formula, system, functional, remark, ¹⁷O C_Q [MHz]
amorphous InGaZnO4 of low density (5.53 g/cm³), "O atom (bonded to 1 In, 1 Ga and 2 Zn; 3.80 Å from the defect) at interstitial H (charge -1; as H on metal; nearest metals Zn at 1.7 Å, Ga at 1.8 Å, Zn at 2.2 Å, Ga at 2.9 Å and Ga at 3.1 Å)", HSE06 on r2SCAN geometries, such values missed their lab check; a learned potential made the glass; usually not the lowest form at this charge, 3.75